DFT results

r2SCAN+rVV10 run on Rb2PtS2 (Immm), (001) surface, ending in Rb over PtS2, from the bulk band edges (remark: The ionisation energy lies outside the usual range, so it may be wrong) finished: E_vac − E_CBM = 0.3 eV
r2SCAN with HSE06 band edges run on Rb2SbB3O8 (P21/c), O vacancy, site 4e at 0.05 0.65 0.71 (remark: further charges may be stable) finished: unpaired electron count at charge +2 = 0.00, unpaired electron count at charge +1 = 1, unpaired electron count at charge 0 = 0.00
r2SCAN+rVV10 run on CdSnxSi1−xAs2 (x = 0.9) (I-42d), random solid solution finished: V/N = 28 A^3/atom
r²SCAN run on triclinic Ba10Cu5O17 (barium copper oxide) (P-1) finished: V/N = 16 A^3/atom
r2SCAN with HSE06 band edges run on Ba3MgTa2O9 (P-3m1), K on Ba's site, site 2d at 1/3 2/3 0.34 (remark: further charges may be stable) finished: emission FWHM at 300 K for electron capture in charge state 0 = 0.68 eV
r2SCAN with HSE06 band edges run on cubic Y3ScO6 (yttrium scandium oxide) (Ia-3), N-on-O substitution (N_O) (remark: further charges may be stable) finished: unpaired electron count at charge +3 = 2, unpaired electron count at charge +2 = 1, unpaired electron count at charge 0 = 1, unpaired electron count at charge -1 = 0.00
HSE run on zinc-blende ZnSe (F-43m), In-Cl pair (In_Zn–Cl_Se) (remark: shallow levels aren't counted) finished: most positive stable charge state = 2 e, minimum stable defect charge q = 0 e
r²SCAN run on Pd2AuBi (Fm-3m), (111) surface, ending in Bi over Pd and, on the other side, ending in Pd over Au finished: mean surface excess energy per unit area = 0.90 J m⁻², mean tensile surface stress averaged over in-plane directions = 2.3 N/m
r2SCAN+rVV10 run on Ba2Ge2Te5 (Pna21) finished: calculated minimum direct energy gap = 1.04 eV, calculated band gap in the presence of spin-orbit coupling = 0.93 eV
r²SCAN run on CaCo2Ga3 (Cmcm), (001) surface, ending in CaGa3 over 2 Co and, on the other side, ending in 2 Co over CaGa3 finished: mean surface excess energy per unit area = 1.52 J m⁻², mean tensile surface stress averaged over in-plane directions = 0.8 N/m
r²SCAN run on CaZn1.2Ni3.8 (P6/mmm), random solid solution finished: heat of formation = -0.2 eV/atom
HSE run on monoclinic AsSe2 (C2/m), (001) facet, terminated by Se over Se and As, from the bulk band edges finished: valence band maximum below the vacuum level = 5.3 eV
r2SCAN+rVV10 run on Cr2TiTe4 (C2/m), (20-1) surface, ending in Te over Cr finished: surface relaxation Δz of the outer Te atoms (relative to the slab center, outward positive) = 0.05 Å
r2SCAN+rVV10 run on monoclinic Cu2HfSe3 (copper hafnium selenide) (P21/m) finished: monolayer thickness between outermost atomic centers = 3.44 Å, layer strain upon isolation from the bulk = 0.0 %, basal spacing of the crystal = 6.25 Å, minimum interatomic separation between neighbouring layers = 3.67 Å
r²SCAN run on cubic LaMgZn2 intermetallic (Fm-3m), (100) facet, terminated by a half layer of Zn over LaMg finished: surface energy = 1.2 J m⁻²
r2SCAN with HSE06 band edges run on orthorhombic YMoB4 (yttrium molybdenum boride) (Pbam), C-on-B substitution (C_B), Wyckoff site 4h, x = 0.11, y = 0.55, z = 0.5, growth conditions giving the lowest defect formation energy finished: defect formation energy of the +1 charge state for EF at the valence band edge = 0.30 eV, defect formation energy of the 0 charge state for EF at the valence band edge = 0.82 eV
r²SCAN run on tetragonal YZn12 intermetallic (I4/mmm), (100) facet, terminated by a half layer of Zn over YZn4 finished: work function = 4.3 eV
HSE run on NASICON-type RbSn2(PO4)3, C-on-O substitution (C_O), on the 18f position with (x, y, z) = (0.04, 0.22, 0.2) finished: (2+/-) thermodynamic transition level above the valence band edge = 3.30 eV, (2+/-) thermodynamic transition level below the conduction band edge = 2.40 eV, (-/2-) thermodynamic transition level above the valence band edge = 4.74 eV, (-/2-) thermodynamic transition level below the conduction band edge = 0.96 eV
r2SCAN+rVV10 with HSE06 band edges run on orthorhombic SiP (Cmc21), C on P's site, site 4a at 0 0.11 0.35 finished: emission FWHM at 300 K for electron capture in charge state 0 = 0.22 eV
r2SCAN with HSE06 band edges run on tetragonal Cd2GeSiP4 (I-4), Si-on-Ge antisite defect (Si_Ge), growth conditions most conducive to defect formation finished: defect formation energy of the +2 charge state for EF at the valence band edge = 0.73 eV, defect formation energy of the 0 charge state for EF at the valence band edge = 0.01 eV
r2SCAN with HSE06 band edges run on Ca2ZnO3 (Cmc21), Li on Ca's site, in the growth that favours it most (remark: further charges may be stable) finished: defect formation energy of the +1 charge state for EF at the valence band edge = 1.01 eV, defect formation energy of the 0 charge state for EF at the valence band edge = 0.99 eV, defect formation energy of the -1 charge state for EF at the valence band edge = 2.11 eV
r²SCAN run on orthorhombic Mg2(BO3)F (Pnma), (111) facet, terminated by a half layer of Mg2B2O6 over F, from the bulk band edges finished: valence band maximum below the vacuum level = 6.8 eV
r2SCAN on a learned potential's paths run on α-Ta2C, Ta vacancy (V_Ta) diffusion, path: the easiest finished: activation barrier for hopping = 3.07 eV
r2SCAN+rVV10 with HSE06 band edges run on orthorhombic Ba2OSe (Pmn21), F-on-Se substitution (F_Se) finished: unpaired electron count at charge +1 = 0.00, unpaired electron count at charge 0 = 1